compound & system & method & remark & result \\
\hline
SiMe3(NEt2) adsorbed on bare RuO2(110) & undissociated, 0.85 molecules/nm² & r2SCAN+rVV10 & the slab's magnetism is unchecked; the slab's magnetism is probably much exaggerated; at best metastable, as a reacted form is lower in r2SCAN+rVV10 & net Bader charge on the adsorbate 0.29 e; work function change on adsorption -1.06 eV; magnitude of the adsorbate's Hirshfeld spin moment 0.00 μB \\
EtCOOH adsorbed on bare monoclinic WO3(001) & undissociated, 0.92 molecules/nm² & r2SCAN+rVV10 & - & net Bader charge on the adsorbate 0.08 e; vacuum level shift on adsorption -0.82 eV \\
Ti(OMe)4 adsorbed on bare CoSi2(111), ending in a Si-Co-Si trilayer & undissociated, 0.91 molecules/nm² & r2SCAN+rVV10 & - & net Bader charge on the adsorbate -0.86 e; work function change on adsorption -2.16 eV \\
CHC(ads) on Si-terminated MoSi$_{2}$(112), tetragonal phase & - & rev-vdW-DF2 & - & net Bader charge on the adsorbate -2.29 e; work function change on adsorption (one adsorbate per 1.24 nm²) -0.03 eV; highest harmonic wavenumber of the adsorbate 3001 cm-1 \\
EtSH adsorbed on bare Ge(100), with buckled dimers (p(2×2)) & undissociated, 0.78 molecules/nm² & r2SCAN+rVV10 & - & net Bader charge on the adsorbate 0.14 e; vacuum level shift on adsorption -0.59 eV \\
Ta(NH)Cl$_{4}$ adsorbate on an ε-TaN(10$\bar{1}$1) slab with N termination & - & rev-vdW-DF2 & a bond is so stretched that an adsorbate may be little more than its pieces; some starts fell apart, so it may be short-lived & net Bader charge on the adsorbate -1.36 e; work function change on adsorption (one adsorbate per 1.12 nm²) 0.78 eV; highest harmonic wavenumber of the adsorbate 3338 cm-1 \\
SiF$_{4}$ on β-Si$_{3}$N$_{4}$(0001) with 6.0 F and 6.0 NH per nm² & undissociated, 0.67 molecules/nm² & r2SCAN+rVV10 & - & net Bader charge on the adsorbate 0.00 e; vacuum level shift on adsorption -0.05 eV \\
Ru(acac)(CO)2 adsorbed on Ru(0001) precovered with 15.7 Si per nm² & 1.59 nm² cell, acac: acetylacetonate & rev-vdW-DF2 & the search may have missed a lower arrangement of the layer & net Bader charge on the adsorbate -0.95 e; work function change on adsorption -0.74 eV; highest harmonic wavenumber of the adsorbate 3102 cm-1 \\